First-principles data

Calculations on a neutral H interstitial in W2B (I4/mcm) (24-atom cell, W-rich) with DFT (PBE) (remark: doubtful: it includes the strain energy of another functional's geometry) yield a ΔEf of 0.92 eV. With DFT (PBEsol), we obtain for the (100) Si3C2Ge surface (I-4m2, tetragonal) (9.8 Å thick film) a work function Φ of 4.47 eV. With DFT (PBE), we obtain for a neutral C vacancy defect in Si2CGe (P3m1, trigonal) (36-atom supercell, elemental reference states) (remark: doubtful: it includes the strain energy of another functional's geometry) a ΔEf of -2.57 eV. With DFT (PBE), we obtain for the (110) MnCrGe2 surface (Fm-3m, cubic) (8.2 Å thick film) a work function Φ of 4.59 eV. Calculations on the (11-20) PbZnS2 surface (R3m, rhombohedral) (7.8 Å thick film) with HSE06@PBE yield a calculated band-gap energy of 2.47 eV. Calculations on a (11-20)-oriented film of NaBiS2 (t_film ≈ 8 Å, surface ∥ parent {110}_cubic, outermost Bi → Y) with DFT (PBE) yield an EA of 2.32 eV. As measured, bulk Y2O3 (Ia-3) has a band gap of 5.6 eV (approximate). Calculations on the (11-20) A-type Y2O3 surface (3.6 Å thick film) with HSE06@PBE yield a calculated band-gap energy of 4.25 eV. With HSE06@PBE, we obtain for a sheet of In2GaAlSe6 (Cm) (1 layer) a calculated minimum direct band gap of 1.921 eV.